First-principles data

| crystal | symmetry | theory | enthalpy of mixing ΔH_mix from the P1 end members SiO₂ and CO₂ [meV/atom] |
|---|---|---|---|
| triclinic SiCO₄ | P1, No. 1 | r²SCAN | 31.89 |